In3ScO6 (R-3), on the lattice of Y3ScO6
functional: r2SCAN meta-GGA
remark: without LO-TO splitting
top optical phonon: 585 cm⁻¹

PtCoO₂ (R3̄m, No. 166)
functional: vdW-DF2
remark: without LO-TO splitting
top optical phonon: 638 cm⁻¹
observed: highest zone-centre phonon 728 cm⁻¹ (delafossite, A1g, highest of Raman-active modes only, Raman scattering)

Sn2GePb5 (Pm), +3% biaxial strain in the (001) plane
functional: r2SCAN meta-GGA
remark: without LO-TO splitting
top optical phonon: 166 cm⁻¹

SrHgSn (P63mc), +2% uniaxial strain along [0001], other dimensions held
functional: PET-MAD-S 1.6 (machine-learned potential)
remark: without LO-TO splitting
top optical phonon: 129 cm⁻¹

Zr₅In₃ (Cmmm, No. 65)
functional: HSE06 hybrid DFT
remark: without LO-TO splitting
top optical phonon: 202 cm⁻¹

CrSn4 (Im-3m)
functional: MACE-MPA-0 (machine-learned potential)
remark: without LO-TO splitting
top optical phonon: 220 cm⁻¹

Hf₃Te₂ (I4/mmm, No. 139)
functional: HSE06+D3(BJ)
remark: without LO-TO splitting
top optical phonon: 180 cm⁻¹

MgIn2Se4 (I-42m), -0.8% biaxial strain in the (110) plane
functional: HSE06 hybrid DFT
remark: without LO-TO splitting
top optical phonon: 285 cm⁻¹